Computed values

At the r²SCAN+D3(BJ)-ATM level, Ti<sub>2</sub>NbC<sub>2</sub>Si [P-6m2, #187] shows an average DOS within approximately ±0.4 eV of the Fermi level of 0.364 states/eV per atom.